ωB97M-V//ωB97X-D3(BJ) gives removal of one neutral oxygen atom from gaseous VO2F⁻ to leave VOF⁻ (remark: not checked against measurements; unsure, as CCSD(T) disagrees) a dissociation energy at 0 K of 6.54 eV.
ωB97M-V//ωB97X-D3(BJ) predicts that the gas-phase dissociation PtCp(OH)⁻ (rearranged) → PtCp + OH⁻ (remark: not checked against measurements) has a dissociation energy at 0 K of 3.73 eV.
ωB97M-V//ωB97X-D3(BJ) gives the gas-phase reaction AlCl(AsH3)⁻ → Al(AsH3) + Cl⁻ (remark: not checked against measurements) a dissociation energy at 0 K of 1.69 eV.
ωB97M-V//ωB97X-D3(BJ) gives the gas-phase dissociation TeMe(NCO)⁺ → TeMe⁺ + NCO (remark: not checked against measurements) a dissociation energy at 0 K of 2.70 eV.
ωB97M-V//ωB97X-D3(BJ) gives PH3⁺ formation by elimination of neutral ScCl3 from gas-phase ScCl3(PH3)⁺ (remark: not checked against measurements) a dissociation energy at 0 K of 0.69 eV.
ωB97M-V//ωB97X-D3(BJ) predicts that the gas-phase dissociation Hf(NH2)2(NMe2)2⁺ → Hf(NH2)(NMe2)2 + NH2⁺ (remark: not checked against measurements) has a dissociation energy at 0 K of 8.67 eV.
ωB97M-V//ωB97X-D3(BJ) predicts that PH3⁺ formation by elimination of neutral Co(CO)(NO) from gas-phase Co(CO)(NO)(PH3)⁺ (remark: not checked against measurements; spin-contaminated) has a dissociation energy at 0 K of 4.21 eV.
ωB97M-V//ωB97X-D3(BJ) gives the fragmentation [YF]⁺ → [Y]⁺ + F (gas phase) (remark: not checked against measurements; a ground state's spin is unsure; spin-contaminated) a dissociation energy at 0 K of 6.37 eV.
ωB97M-V//ωB97X-D3(BJ) gives removal of one neutral chlorine atom from gaseous CCl2Br⁻ to leave CClBr⁻ (remark: not checked against measurements) a dissociation energy at 0 K of 3.30 eV.
ωB97M-V//ωB97X-D3(BJ) predicts that the gas-phase dissociation PtO2⁺ → PtO + O⁺ (remark: not checked against measurements; unsure, as CCSD(T) disagrees; the double hybrid and the other functionals disagree; spin-contaminated) has a dissociation energy at 0 K of 6.81 eV.
ωB97M-V//ωB97X-D3(BJ) predicts that removal of one neutral iodine atom from gaseous RhI4⁻ to leave RhI3⁻ (remark: not checked against measurements; unsure, as CCSD(T) disagrees; a ground state's spin is unsure) has a dissociation energy at 0 K of 1.44 eV.
ωB97M-V//ωB97X-D3(BJ) predicts that elimination of a neutral Cl atom from gaseous CH2ClBr⁻ (a loosely bound anionic complex) to form CH2Br⁻ (remark: not checked against measurements) has a dissociation energy at 0 K of 3.40 eV.
ωB97M-V//ωB97X-D3(BJ) gives the gas-phase dissociation HfF4(PMe3)⁻ → HfF3(PMe3)⁻ + F (remark: not checked against measurements; the ion is at best metastable; a dipole-bound anion wouldn't show in this basis) a dissociation energy at 0 K of 6.38 eV.
ωB97M-V//ωB97X-D3(BJ) predicts that the gas-phase dissociation Sr(O2CH)2⁺ (rearranged) → Sr(O2CH) + O2CH⁺ (rearranged) (remark: not checked against measurements) has a dissociation energy at 0 K of 3.59 eV.
ωB97M-V//ωB97X-D3(BJ) predicts that the gas-phase dissociation RhCp(NCMe)⁻ → Rh(NCMe) + Cp⁻ (NCMe: acetonitrile) (remark: not checked against measurements; spin-contaminated) has a dissociation energy at 0 K of 1.54 eV.
ωB97M-V//ωB97X-D3(BJ) gives the gas-phase dissociation MoBr(CO)⁺ → Mo(CO) + Br⁺ (remark: not checked against measurements) a dissociation energy at 0 K of 8.06 eV.
ωB97M-V//ωB97X-D3(BJ) predicts that the gas-phase dissociation HfCl3(dmp)⁻ → HfCl2(dmp)⁻ + Cl (dmp: 3-dimethylaminopropyl) (remark: not checked against measurements) has a dissociation energy at 0 K of 5.23 eV.
ωB97M-V//ωB97X-D3(BJ) gives the gas-phase dissociation GaMe2(CF3)⁺ → GaMe(CF3)⁺ + CH3 (remark: not checked against measurements) a dissociation energy at 0 K of 1.24 eV.
ωB97M-V//ωB97X-D3(BJ) predicts that the gas-phase dissociation AlCl(OH2)⁻ (in loosely held pieces) → Al(OH2) + Cl⁻ (remark: not checked against measurements; a structure keeps a stray imaginary mode) has a dissociation energy at 0 K of 1.79 eV.
ωB97M-V//ωB97X-D3(BJ) predicts that removal of one neutral oxygen atom from gaseous SnOBr2⁻ to leave SnBr2⁻ (remark: not checked against measurements) has a dissociation energy at 0 K of 3.61 eV.
ωB97M-V//ωB97X-D3(BJ) predicts that the gas-phase dissociation AlH2(SiH3)⁻ → AlH2⁻ + SiH3 (remark: not checked against measurements) has a dissociation energy at 0 K of 2.63 eV.
ωB97M-V//ωB97X-D3(BJ) predicts that the gas-phase dissociation ZnEt(SMe)⁺ → Zn(SMe) + C2H5⁺ (remark: not checked against measurements) has a dissociation energy at 0 K of 2.37 eV.
ωB97M-V//ωB97X-D3(BJ) gives the gas-phase dissociation TiF2(NMe2)2⁺ → TiF(NMe2)2 + F⁺ (remark: not checked against measurements) a dissociation energy at 0 K of 15.71 eV.
ωB97M-V//ωB97X-D3(BJ) predicts that the gas-phase dissociation ZrCp(NMe2)⁻ → Zr(NMe2)⁻ + Cp (remark: not checked against measurements; a ground state's spin is unsure) has a dissociation energy at 0 K of 4.17 eV.